a-InGaZnO4 at a low density of 5.24 g/cm³, O atom (bonded to 3 In and 1 Zn; 3.68 Å from the defect) at an O vacancy (charge 0; the missing O was bonded to 1 In, 1 Ga and 1 Zn; nearest metals Ga at 1.5 Å, In at 1.9 Å, Zn at 3.0 Å, Zn at 3.4 Å and Zn at 3.7 Å)
functional: DFT-r2SCAN
remark: such values missed their lab check; a learned potential made the glass
¹⁷O quadrupolar coupling constant C_Q: 3.67 MHz
quadrupolar asymmetry: 0.34

amorphous In-Ga-Zn oxide (In:Ga:Zn = 1:1:2), O atom (bonded to 1 In, 1 Ga and 1 Zn; to 1 In, 1 Ga and 2 Zn without the defect; 2.39 Å from the defect) at an O vacancy (charge 0; the missing O was bonded to 1 In, 1 Ga and 2 Zn; nearest metals Zn at 1.6 Å, In at 1.9 Å, Zn at 2.3 Å, Ga at 2.5 Å and Zn at 3.2 Å)
functional: HSE06 on r²SCAN geometries
remark: such values missed their lab check; a learned potential made the glass; it may ionize in a larger cell; includes a lasting rearrangement of the glass
¹⁷O quadrupolar coupling constant C_Q: 3.64 MHz

In-Ga-Zn oxide (amorphous, 4:2:3 metal atomic ratio), O atom (bonded to 2 In and 2 Zn; 3.84 Å from the defect) at interstitial H (charge -1; as a hydroxyl; nearest metals Zn at 2.3 Å, Ga at 2.5 Å, Zn at 2.6 Å, In at 2.8 Å and Zn at 2.9 Å)
functional: LAK on r²SCAN geometries
remark: such values missed their lab check; a learned potential made the glass; it may ionize in a larger cell; metals trap two of the electrons, and in HSE06 such forms are almost never as stable as charge +1; includes a lasting rearrangement of the glass
¹⁷O quadrupolar coupling constant C_Q: 2.17 MHz

In-Ga-Zn oxide (amorphous, 3:1:2 metal atomic ratio), O atom (bonded to 2 In and 1 Zn at 1.98 to 2.21 Å), quenched, defect-free, sample ID 1
functional: r²SCAN with semicore states
remark: such values missed their lab check; a learned potential made the glass
¹⁷O quadrupolar coupling constant C_Q: 3.74 MHz

In-Ga-Zn oxide (amorphous, 1:3:2 metal atomic ratio), O atom (bonded to 1 Ga and 2 Zn; 3.02 Å from the defect) at interstitial H (charge +1; as a hydroxyl; nearest metals Ga at 2.3 Å, Zn at 2.7 Å, In at 2.7 Å, Ga at 2.9 Å and In at 2.9 Å)
functional: LAK on r²SCAN geometries
remark: such values missed their lab check; a learned potential made the glass; the sign means little, as η is near 1
¹⁷O quadrupolar coupling constant C_Q: -4.15 MHz

In-Ga-Zn oxide (amorphous, 5:1:3 metal atomic ratio), O atom (bonded to 1 In, 1 Ga and 1 Zn; 2.62 Å from the defect) at an O vacancy holding one H (charge -1; as H on metal; the missing O was bonded to 2 In, 1 Ga and 1 Zn; nearest metals Ga at 2.0 Å, In at 2.2 Å, In at 2.2 Å, Zn at 2.3 Å and In at 3.4 Å)
functional: DFT-r2SCAN
remark: such values missed their lab check; a learned potential made the glass; it may ionize in a larger cell; metals trap two of the electrons, and in HSE06 such forms are almost never as stable as charge +1
¹⁷O quadrupolar coupling constant C_Q: 5.05 MHz
quadrupolar asymmetry: 0.30

In-Ga-Zn oxide (amorphous, 10:1:1 metal atomic ratio), O atom (bonded to 3 In at 2.07 to 2.10 Å), quenched, defect-free, sample ID 2
functional: r²SCAN with semicore states
remark: such values missed their lab check; a learned potential made the glass
¹⁷O quadrupolar coupling constant C_Q: 5.23 MHz